Simulation summary

Formula	System	Method	Remark	Result
perovskite SrTiO3 with 2 interstitial H and 1 Sr vacancy in 8 formula units	lowest arrangement found, stress-free, space group Pm	r2SCAN+rVV10	not checked against measurements	mean bond distance around Sr 2.701 Å; min. Sr bond length 2.540 Å; CN_eff(Sr) 10.7; maximum displacement of strontium atoms from their ideal sites 0.21 Å; mean bond distance around Ti 1.939 Å; min. Ti bond length 1.843 Å
RP-phase Sr2HfO4	(001) film at -2% biaxial strain, space group Pbca	r2SCAN+rVV10	not checked against measurements	mean bond distance around Sr 2.620 Å; min. Sr bond length 2.443 Å; CN_eff(Sr) 6.5; maximum displacement of strontium atoms from their ideal sites 0.15 Å; mean bond distance around Hf 2.066 Å; min. Hf bond length 2.049 Å
8-formula-unit SrTiO3 perovskite supercell with 4 Ca substituted for Sr	one quasi-random cell, (110) film clamped to the lattice of SrRuO3, space group P1	r2SCAN+rVV10	not checked against measurements; functionals give different space groups; for one orientation of the dopants	mean bond distance around Sr 2.692 Å; min. Sr bond length 2.475 Å; CN_eff(Sr) 10.3; maximum displacement of strontium atoms from their ideal sites 0.18 Å; mean bond distance around Ca 2.526 Å; min. Ca bond length 2.380 Å
perovskite-type SrTiO3 with 2 Ta on the Ti sublattice and 1 vacancy on the Sr sublattice per 4 formula units	lowest arrangement found, stress-free, space group C2	r2SCAN+rVV10	not checked against measurements; its symmetry isn't settled	mean bond distance around Sr 2.741 Å; min. Sr bond length 2.646 Å; CN_eff(Sr) 11.6; maximum displacement of strontium atoms from their ideal sites 0.03 Å; mean bond distance around Ti 1.952 Å; min. Ti bond length 1.929 Å
a (001) superlattice of perovskite SrTiO3 and LaAlO3	2 and 2 cation planes in turn, stress-free, space group P4bm	r2SCAN+rVV10	not checked against measurements	mean bond distance around Sr 2.704 Å; min. Sr bond length 2.561 Å; CN_eff(Sr) 11.1; maximum displacement of strontium atoms from their ideal sites 0.19 Å; mean bond distance around La 2.655 Å; min. La bond length 2.510 Å
perovskite polymorph of SrSnO3	(001) film at +2% biaxial strain, space group Pnma	r2SCAN+rVV10	not checked against measurements	mean bond distance around Sr 2.693 Å; min. Sr bond length 2.525 Å; CN_eff(Sr) 8.3; maximum displacement of strontium atoms from their ideal sites 0.15 Å; mean bond distance around Sn 2.072 Å; min. Sn bond length 2.037 Å
perovskite SrTiO3:Sc,F (1 Sc_Ti + 1 F_O per 4 f.u.)	lowest arrangement found, stress-free, space group P1	r2SCAN+rVV10	not checked against measurements	mean bond distance around Sr 2.721 Å; min. Sr bond length 2.541 Å; CN_eff(Sr) 10.6; maximum displacement of strontium atoms from their ideal sites 0.13 Å; mean bond distance around Ti 1.944 Å; min. Ti bond length 1.814 Å
Ruddlesden-Popper Sr5Ti4O13	(001) film at +0.5% biaxial strain, space group Ccc2	r2SCAN+rVV10	not checked against measurements; its symmetry isn't settled	mean bond distance around Sr 2.719 Å; min. Sr bond length 2.471 Å; CN_eff(Sr) 10.6; maximum displacement of strontium atoms from their ideal sites 0.03 Å; mean bond distance around Ti 1.954 Å; min. Ti bond length 1.924 Å
RP-phase Sr4Ti3O10	(001) film at -3% biaxial strain, space group Cmce	r2SCAN+rVV10	not checked against measurements; the Ruddlesden-Popper cell can't hold tilts that may lower it	mean bond distance around Sr 2.651 Å; min. Sr bond length 2.511 Å; CN_eff(Sr) 9.7; maximum displacement of strontium atoms from their ideal sites 0.06 Å; mean bond distance around Ti 1.930 Å; min. Ti bond length 1.901 Å
perovskite-type SrTiO3 with 2 Nb on the Ti sublattice and 1 vacancy on the Sr sublattice per 4 formula units	lowest arrangement found, stress-free, space group C2	r2SCAN+rVV10	not checked against measurements	mean bond distance around Sr 2.737 Å; min. Sr bond length 2.610 Å; CN_eff(Sr) 11.4; maximum displacement of strontium atoms from their ideal sites 0.08 Å; mean bond distance around Ti 1.946 Å; min. Ti bond length 1.869 Å
perovskite SrTiO3 with 1 Zr for Ti in 4 formula units	(110) film at 0% biaxial strain, space group P1	r2SCAN+rVV10	not checked against measurements; for one orientation of the dopants	mean bond distance around Sr 2.730 Å; min. Sr bond length 2.534 Å; CN_eff(Sr) 10.5; maximum displacement of strontium atoms from their ideal sites 0.12 Å; mean bond distance around Zr 2.066 Å; min. Zr bond length 2.049 Å
Ruddlesden-Popper Sr3Ti2O7	(001) film clamped to the lattice of SrRuO3, space group I4/mmm	r2SCAN+rVV10	not checked against measurements	mean bond distance around Sr 2.693 Å; min. Sr bond length 2.469 Å; CN_eff(Sr) 9.7; maximum displacement of strontium atoms from their ideal sites 0.01 Å; mean bond distance around Ti 1.956 Å; min. Ti bond length 1.946 Å
perovskite polymorph of SrTiO3	(001) film at -3% biaxial strain, space group I4cm	r2SCAN+rVV10	not checked against measurements	mean bond distance around Sr 2.678 Å; min. Sr bond length 2.526 Å; CN_eff(Sr) 10.6; maximum displacement of strontium atoms from their ideal sites 0.08 Å; mean bond distance around Ti 1.920 Å; min. Ti bond length 1.867 Å
perovskite SrTiO3:Nb,N (1 Nb_Ti + 1 N_O per 4 f.u.)	lowest arrangement found, stress-free, space group P4	r2SCAN+rVV10	not checked against measurements	mean bond distance around Sr 2.739 Å; min. Sr bond length 2.557 Å; CN_eff(Sr) 10.9; maximum displacement of strontium atoms from their ideal sites 0.17 Å; mean bond distance around Ti 1.949 Å; min. Ti bond length 1.850 Å
(111) superlattice composed of the perovskites SrTiO3 and LaAlO3	3 and 1 cation planes in turn, stress-free, space group P1	r2SCAN+rVV10	not checked against measurements	mean bond distance around Sr 2.723 Å; min. Sr bond length 2.585 Å; CN_eff(Sr) 11.5; maximum displacement of strontium atoms from their ideal sites 0.05 Å; mean bond distance around La 2.676 Å; min. La bond length 2.541 Å
8-formula-unit SrTiO3 perovskite supercell with 4 Zr substituted for Ti	one quasi-random cell, stress-free, space group Cc	r2SCAN+rVV10	not checked against measurements	mean bond distance around Sr 2.720 Å; min. Sr bond length 2.466 Å; CN_eff(Sr) 9.6; maximum displacement of strontium atoms from their ideal sites 0.16 Å; mean bond distance around Ti 1.951 Å; min. Ti bond length 1.847 Å
perovskite SrTiO3:Y,Nb (1 Y_Ti + 1 Nb_Ti per 8 f.u.)	lowest arrangement found, stress-free, space group P1	r2SCAN+rVV10	not checked against measurements	mean bond distance around Sr 2.702 Å; min. Sr bond length 2.476 Å; CN_eff(Sr) 9.8; maximum displacement of strontium atoms from their ideal sites 0.22 Å; mean bond distance around Ti 1.941 Å; min. Ti bond length 1.825 Å
perovskite SrTiO3:Y,Ta (1 Y_Ti + 1 Ta_Ti per 8 f.u.)	lowest arrangement found, stress-free, space group P1	r2SCAN+rVV10	not checked against measurements	mean bond distance around Sr 2.703 Å; min. Sr bond length 2.473 Å; CN_eff(Sr) 9.8; maximum displacement of strontium atoms from their ideal sites 0.23 Å; mean bond distance around Ti 1.941 Å; min. Ti bond length 1.815 Å
perovskite-type SrTiO3 incorporating 1 Y on the Ti sublattice and 1 H in the interstices per 8 formula units	lowest arrangement found, stress-free, space group P1	r2SCAN+rVV10	not checked against measurements	mean bond distance around Sr 2.711 Å; min. Sr bond length 2.461 Å; CN_eff(Sr) 10.0; maximum displacement of strontium atoms from their ideal sites 0.32 Å; mean bond distance around Ti 1.932 Å; min. Ti bond length 1.818 Å
8-formula-unit SrTiO3 perovskite supercell with 4 Ca substituted for Sr	one quasi-random cell, (001) film clamped to the lattice of SrMoO3, space group Pm	r2SCAN+rVV10	not checked against measurements; for one orientation of the dopants	mean bond distance around Sr 2.694 Å; min. Sr bond length 2.471 Å; CN_eff(Sr) 10.2; maximum displacement of strontium atoms from their ideal sites 0.21 Å; mean bond distance around Ca 2.506 Å; min. Ca bond length 2.347 Å
8-formula-unit SrTiO3 perovskite supercell with 5 Ba substituted for Sr	one quasi-random cell, stress-free, space group Cm	r2SCAN+rVV10	not checked against measurements	mean bond distance around Sr 2.763 Å; min. Sr bond length 2.676 Å; CN_eff(Sr) 11.8; maximum displacement of strontium atoms from their ideal sites 0.11 Å; mean bond distance around Ba 2.819 Å; min. Ba bond length 2.748 Å
perovskite-type SrHfO3 incorporating 1 Sc on the Hf sublattice and 1 H in the interstices per 8 formula units	lowest arrangement found, stress-free, space group P1	r2SCAN+rVV10	not checked against measurements	mean bond distance around Sr 2.679 Å; min. Sr bond length 2.474 Å; CN_eff(Sr) 8.1; maximum displacement of strontium atoms from their ideal sites 0.27 Å; mean bond distance around Hf 2.079 Å; min. Hf bond length 1.978 Å
perovskite SrTiO3:La,N (1 La_Sr + 1 N_O per 8 f.u.)	lowest arrangement found, stress-free, space group P1	r2SCAN+rVV10	not checked against measurements	mean bond distance around Sr 2.732 Å; min. Sr bond length 2.556 Å; CN_eff(Sr) 11.2; maximum displacement of strontium atoms from their ideal sites 0.06 Å; mean bond distance around La 2.682 Å; min. La bond length 2.553 Å
RP-phase Sr3Hf2O7	(001) film at -2% biaxial strain, space group C2/c	r2SCAN+rVV10	not checked against measurements	mean bond distance around Sr 2.652 Å; min. Sr bond length 2.459 Å; CN_eff(Sr) 7.3; maximum displacement of strontium atoms from their ideal sites 0.13 Å; mean bond distance around Hf 2.063 Å; min. Hf bond length 2.044 Å
perovskite SrTiO3:Bi,Li (1 Bi_Sr + 1 Li_Sr per 8 f.u.)	lowest arrangement found, stress-free, space group P4mm	r2SCAN+rVV10	not checked against measurements	mean bond distance around Sr 2.720 Å; min. Sr bond length 2.569 Å; CN_eff(Sr) 11.0; maximum displacement of strontium atoms from their ideal sites 0.29 Å; mean bond distance around Bi 2.299 Å; min. Bi bond length 2.275 Å
wurtzite SrO	stress-free, space group P63/mmc	r2SCAN+rVV10	not checked against measurements; the wurtzite cell's phonons weren't tested	mean bond distance around Sr 2.494 Å; CN_eff(Sr) 4.9
a (111) superlattice of perovskite SrTiO3 and CaTiO3	1 and 3 cation planes in turn, stress-free, space group P21	r2SCAN+rVV10	not checked against measurements	mean bond distance around Sr 2.631 Å; min. Sr bond length 2.452 Å; CN_eff(Sr) 9.7; maximum displacement of strontium atoms from their ideal sites 0.10 Å; mean bond distance around Ca 2.498 Å; min. Ca bond length 2.335 Å
Sr-deficient perovskite SrTiO3 with 1 Sr-site vacancy and 2 Sr-site Gd per 8 f.u.	lowest arrangement found, stress-free, space group Pmm2	r2SCAN+rVV10	not checked against measurements	mean bond distance around Sr 2.695 Å; min. Sr bond length 2.479 Å; CN_eff(Sr) 10.7; maximum displacement of strontium atoms from their ideal sites 0.13 Å; mean bond distance around Gd 2.409 Å; min. Gd bond length 2.386 Å
perovskite SrTiO3:Mg,Ta (1 Mg_Ti + 2 Ta_Ti per 4 f.u.)	lowest arrangement found, stress-free, space group P-1	r2SCAN+rVV10	not checked against measurements; its symmetry isn't settled	mean bond distance around Sr 2.741 Å; min. Sr bond length 2.567 Å; CN_eff(Sr) 10.6; maximum displacement of strontium atoms from their ideal sites 0.09 Å; mean bond distance around Ta 1.979 Å; min. Ta bond length 1.934 Å
8-formula-unit SrTiO3 perovskite supercell with 6 Sn substituted for Ti	one quasi-random cell, stress-free, space group P21	r2SCAN+rVV10	not checked against measurements	mean bond distance around Sr 2.703 Å; min. Sr bond length 2.485 Å; CN_eff(Sr) 9.3; maximum displacement of strontium atoms from their ideal sites 0.15 Å; mean bond distance around Sn 2.048 Å; min. Sn bond length 2.033 Å
perovskite SrHfO3 with 1 Si for Hf in 8 formula units	stress-free, space group R-3	r2SCAN+rVV10	not checked against measurements	mean bond distance around Sr 2.704 Å; min. Sr bond length 2.488 Å; CN_eff(Sr) 9; maximum displacement of strontium atoms from their ideal sites 0.14 Å; mean bond distance around Hf 2.067 Å; min. Hf bond length 2.036 Å
4-formula-unit SrTiO3 perovskite supercell with 1 Zr substituted for Ti	(001) film clamped to the lattice of SrVO3, space group P4	r2SCAN+rVV10	not checked against measurements; for one orientation of the dopants	mean bond distance around Sr 2.681 Å; min. Sr bond length 2.520 Å; CN_eff(Sr) 10.1; maximum displacement of strontium atoms from their ideal sites 0.14 Å; mean bond distance around Zr 2.056 Å; min. Zr bond length 2.034 Å